r2SCAN run on CaPtCu intermetallic (space group Imma) finished: Cu–Cu nearest-neighbor distance = 2.54 Å, Pt–Cu nearest-neighbor distance = 2.64 Å, Ca–Pt nearest-neighbor distance = 3.04 Å
r2SCAN run on cubic KClO4 (space group F-43m) finished: splitting of the top two valence bands = 0.00 eV
r²SCAN+rVV10 run on C8H7EuO9S (space group P-1) finished: electron occupation of the 2p subshell per carbon atom = 2.6, occupied C 2p band centre relative to the VBM = -4.53 eV, electron occupation of the 2p subshell per oxygen atom = 4.8, occupied O 2p band centre relative to the VBM = -3.03 eV, electron occupation of the 3p subshell per sulfur atom = 1.5, occupied S 3p band centre relative to the VBM = -6.59 eV
r²SCAN+rVV10 run on potassium copper uranium selenide (K2Cu2USe4) (space group C2/m) finished: hole mass along the b-axis = 0.53 mₑ, hole effective mass along c = 49 mₑ
r2SCAN run on tungsten nickel silicide (WNi2Si3) (space group Pmc21) finished: worst-axis resistivity scaling figure of merit ρ0 × λ = 99.7 ×10⁻¹⁶ Ω m²
r2SCAN run on Co2Zn3Si (space group Fd-3m) finished: electronic density of states at the Fermi level N(EF) = 0.26 per eV per atom
r2SCAN run on Y5Ni3 intermetallic (space group P63/mcm) finished: small-sphere absorption in water over the 400–700 nm range = 16 μm²/μm³, small-sphere absorption in water over the 700–1350 nm range = 5.7 μm²/μm³
r2SCAN run on ZrAs2O7 (space group Pnnm) finished: electron effective mass mn* (density of states) = 0.52 mₑ, Nc at 300 K = 9.5e+18 per cm³, energy distance from the lowest conduction band to the next = 0.44 eV, effective mass of holes = 3.1 mₑ, mh* (DOS) = 4.0 mₑ, effective density of states at the valence band edge at 300 K = 2e+20 per cm³